{"compound": "SnTe", "space_group": "Pnma", "method": "vdW-DF-cx", "mean density of states in a window of roughly ±0.2 eV centred on EF [states/eV per atom]": 0.031}